DFT results

ScZrZn2 (Fm-3m) | r2SCAN | D_calc 6.033 g/cm3 | ⟨dNN⟩ 2.879 Å | length of lattice vector a 6.649 Å | mean bond length between the Sc site and its 8 nearest neighbours 2.879 Å
ScRhCd4 (F-43m) | HSE06 | D_calc 8.497 g/cm3 | ⟨dNN⟩ 2.892 Å | length of lattice vector a 7.759 Å | mean Cd–neighbor distance (6 nearest neighbors) 2.743 Å
ordered TiP0.25Sb0.75 (Cmmm) | PBEsol | D_calc 6.275 g/cm3 | ⟨dNN⟩ 2.543 Å | length of lattice vector a 7.738 Å | unit-cell edge length b 10.84 Å | c 3.708 Å | mean bond length between the Ti site and its 6 nearest neighbours 2.704 Å
CdIn2S4 (P-42m) | r2SCAN | D_calc 4.282 g/cm3 | ⟨dNN⟩ 2.491 Å | length of lattice vector a 5.591 Å | c 5.834 Å | mean bond length between the In site and its 4 nearest neighbours 2.483 Å; vs experiment: CdIn2S4 (cadmoindite, Fd-3m): density = 4.85 g/cm³ (given as specific gravity)
Mo3Co2Ni (P-6m2) | r2SCAN | D_calc 9.788 g/cm3 | ⟨dNN⟩ 2.628 Å | length of lattice vector a 2.668 Å | c 12.78 Å | mean bond length between the Co site and its 12 nearest neighbours 2.648 Å
KNaTeBr2Cl4 (C2) | r2SCAN | D_calc 2.751 g/cm3 | ⟨dNN⟩ 2.684 Å | length of lattice vector a 7.147 Å | unit-cell edge length b 12.12 Å | c 6.852 Å | β angle of the conventional unit cell 92.46 °
Ba2SrRuSe6 (I4/m) | PBEsol | D_calc 5.613 g/cm3 | ⟨dNN⟩ 2.701 Å | length of lattice vector a 6.857 Å | c 11.79 Å | avg. 1NN shell distance (Se site) 2.532 Å
RaMg2TeS2 (Immm) | r2SCAN | D_calc 4.731 g/cm3 | ⟨dNN⟩ 2.715 Å | length of lattice vector a 4.292 Å | unit-cell edge length b 5.523 Å | c 13.81 Å | mean bond length between the Te site and its 2 nearest neighbours 2.821 Å
Mg4RhAu (P4/mmm) | r2SCAN | D_calc 6.207 g/cm3 | ⟨dNN⟩ 2.745 Å | length of lattice vector a 3.279 Å | c 9.882 Å | mean bond length between the Au site and its 8 nearest neighbours 2.790 Å
Ti4V2C3 (P31m) | r2SCAN | D_calc 4.957 g/cm3 | ⟨dNN⟩ 2.055 Å | length of lattice vector a 5.178 Å | c 4.751 Å | mean bond length between the Ti site and its 3 nearest neighbours 2.115 Å
Ti2PtIrCu2Al2 (P-4m2) | r2SCAN | D_calc 9.779 g/cm3 | ⟨dNN⟩ 2.627 Å | length of lattice vector a 4.306 Å | c 6.082 Å | mean bond length between the Ir site and its 8 nearest neighbours 2.624 Å
Ni4NbV3 (I4/mmm) | r2SCAN | D_calc 8.158 g/cm3 | ⟨dNN⟩ 2.555 Å | length of lattice vector a 5.109 Å | c 7.494 Å | mean bond length between the Ni site and its 12 nearest neighbours 2.586 Å
YHfPt4Si2 (P-6m2) | r2SCAN | D_calc 13.31 g/cm3 | ⟨dNN⟩ 2.619 Å | length of lattice vector a 4.219 Å | c 8.933 Å | mean bond length between the Si site and its 6 nearest neighbours 2.544 Å
WV2 (Fd-3m) | r2SCAN | D_calc 11.22 g/cm3 | ⟨dNN⟩ 2.605 Å | length of lattice vector a 6.968 Å | mean bond length between the W site and its 16 nearest neighbours 2.921 Å
ordered Zr0.5Ti0.5C (P-3m1) | r2SCAN | D_calc 5.872 g/cm3 | ⟨dNN⟩ 2.209 Å | length of lattice vector a 3.278 Å | c 9.917 Å | mean bond length between the C site and its 6 nearest neighbours 2.241 Å
NiPd3Si8 (Pm-3m) | r2SCAN | D_calc 5.465 g/cm3 | ⟨dNN⟩ 2.397 Å | length of lattice vector a 5.679 Å | mean Ni–neighbor distance (8 nearest neighbors) 2.365 Å | mean Pd–neighbor distance (8 nearest neighbors) 2.492 Å
Ca3NbVO8 (Cm) | HSE06 | D_calc 3.573 g/cm3 | ⟨dNN⟩ 1.881 Å | length of lattice vector a 10.39 Å | unit-cell edge length b 5.712 Å | c 6.693 Å | β angle of the conventional unit cell 113.4 °
GaNbO4 (F-43m), -0.75% uniaxial strain along [110] | r2SCAN | D_calc 2.516 g/cm3 | ⟨dNN⟩ 1.818 Å | minimum first-shell coordination distance d_min of Nb 1.832 Å | largest Nb–ligand distance in the first coordination shell 1.835 Å | mean transverse normal strain 0.303 %
BaNbNO2 (P4mm) | HSE06 | D_calc 6.259 g/cm3 | ⟨dNN⟩ 2.088 Å | length of lattice vector a 4.021 Å | c 4.533 Å | mean bond length between the Ba site and its 8 nearest neighbours 2.840 Å
thortveitite-type Ca2As2O7 | r2SCAN | D_calc 3.585 g/cm3 | ⟨dNN⟩ 1.793 Å | length of lattice vector a 7.064 Å | unit-cell edge length b 9.321 Å | c 4.910 Å | β angle of the conventional unit cell 101.5 °
Zr2PtPdAl2 (P-6m2) | PBEsol | D_calc 8.861 g/cm3 | ⟨dNN⟩ 2.685 Å | length of lattice vector a 4.525 Å | c 5.684 Å | mean bond length between the Al site and its 3 nearest neighbours 2.613 Å
OsIr3 (Cmmm) | r2SCAN | D_calc 22.51 g/cm3 | ⟨dNN⟩ 2.708 Å | length of lattice vector a 5.429 Å | unit-cell edge length b 7.698 Å | c 2.708 Å | mean bond length between the Os site and its 12 nearest neighbours 2.715 Å
LiScIrP (F-43m) | r2SCAN | D_calc 8.154 g/cm3 | ⟨dNN⟩ 2.630 Å | length of lattice vector a 6.074 Å | mean bond length between the P site and its 8 nearest neighbours 2.630 Å
SrCaHf2N4 (P4mm) | HSE06 | D_calc 6.927 g/cm3 | ⟨dNN⟩ 2.135 Å | length of lattice vector a 3.979 Å | c 8.186 Å | mean bond length between the Hf site and its 5 nearest neighbours 2.112 Å
LiTaPtCd (F-43m) | r2SCAN | D_calc 12.96 g/cm3 | ⟨dNN⟩ 2.742 Å | length of lattice vector a 6.333 Å | mean bond length between the Cd site and its 8 nearest neighbours 2.742 Å
sodalite-type ZnO | r2SCAN | D_calc 4.666 g/cm3 | ⟨dNN⟩ 1.973 Å | length of lattice vector a 5.580 Å | mean bond length between the Zn site and its 4 nearest neighbours 1.973 Å; vs experiment: ZnO (phase not stated): density = 5.68 g/cm³ (single crystal, hexagonal, class 6mm)
ZnHfO3 (R3c) | PBEsol | D_calc 8.451 g/cm3 | ⟨dNN⟩ 1.999 Å | length of lattice vector a 5.271 Å | mean bond length between the Zn site and its 6 nearest neighbours 2.181 Å
Ag2AlGaSSe3 (P1) | r2SCAN | D_calc 5.074 g/cm3 | ⟨dNN⟩ 2.388 Å | length of lattice vector a 5.884 Å | unit-cell edge length b 6.000 Å | c 6.820 Å | mean bond length between the Al site and its 4 nearest neighbours 2.365 Å
InPbS3 (P-31m) | r2SCAN+D3(BJ) | D_calc 5.009 g/cm3 | ⟨dNN⟩ 2.551 Å | length of lattice vector a 6.625 Å | c 7.295 Å | mean bond length between the Pb site and its 4 nearest neighbours 2.647 Å
Nb6C3N2 (C2/m) | r2SCAN | D_calc 7.845 g/cm3 | ⟨dNN⟩ 2.158 Å | length of lattice vector a 5.454 Å | unit-cell edge length b 9.484 Å | c 5.411 Å | β angle of the conventional unit cell 109.9 °
YZrZn2 (P4/mmm) | r2SCAN | D_calc 6.357 g/cm3 | ⟨dNN⟩ 2.932 Å | length of lattice vector a 3.426 Å | c 6.920 Å | mean bond length between the Y site and its 8 nearest neighbours 3.075 Å
Ga4NAs2P (R3m) | r2SCAN | D_calc 5.126 g/cm3 | ⟨dNN⟩ 2.238 Å | length of lattice vector a 3.786 Å | c 37.09 Å | avg. 1NN shell distance (Ga site) 2.308 Å